First-principles data

GGA-PBEsol gives cubic FeIr$_{7}$ [Fm$\bar{3}$m] (remark: not the ground state) a maximum site-projected spin moment of 2.751 Bohr magnetons, a Poisson's ratio (Voigt–Reuss–Hill average) of 0.240, a longitudinal acoustic velocity (polycrystalline average) of 5.430 km s⁻¹, a polycrystalline shear wave velocity of 3.175 km s⁻¹ and a θ$_{D}$ from the mean sound velocity of 437.1 K.